Calculated properties

| Formula | Case | Theory | Remark | Result |
|---|---|---|---|---|
| Sc-terminated ScSi(010) slab with one Sb atom substituted for Sc in its uppermost atomic plane | axis convention c < a < b, Sb does not stay on the substitutional site | r2SCAN+rVV10 on rescaled rev-vdW-DF2 geometries | the same calculation in rev-vdW-DF2 missed its lab check on pure metals; metastable, as the impurity lies lower away from the site | ΔE for host + SbH3(g) → host with Sb in place of one Sc + 3/2 H2(g) + Sc(s) 0.69 eV; segregation energy relative to the equivalent site 4.8 Å below the surface (negative if this site is favored) -1.52 eV |
| In in place of one Ti atom in the top plane of the Si/Ti-terminated C54-TiSi2(131) surface | axes a < b < c | BEEF-vdW on rescaled rev-vdW-DF2 geometries | the same calculation in rev-vdW-DF2 missed its lab check on pure metals | ΔE for host + InH3(g) → host with In in place of one Ti + 3/2 H2(g) + Ti(s) -0.91 eV; segregation energy relative to the equivalent site 4.6 Å below the surface (negative if this site is favored) -2.85 eV |